First-principles data

At the PBEsol on HSE06 geometries level, H_i–H_i in rutile TiO2 [P42/mnm] (charge +1, spin 1/2, about C1 symmetry, nucleus: Ti with 6 O at 1.99 to 2.04 Å, with the most spin) (remark: not checked against measurements; this charge is never the stable one) shows a ⁴⁷Ti quadrupolar coupling constant of 8.25 MHz. According to DFT-HSE06, Ti on Hf's site next to a vacancy of O in monoclinic HfO2 [P21/c] (charge -1, spin 1/2, on the O site with 3 Hf at a mean 2.08 Å, about C1 symmetry, nucleus: Ti with 6 O at 2.04 to 2.41 Å, part of the defect and with the most spin) (remark: not checked against measurements) has a ⁴⁷Ti quadrupolar coupling constant of -29.3 MHz and a ηQ of 0.77.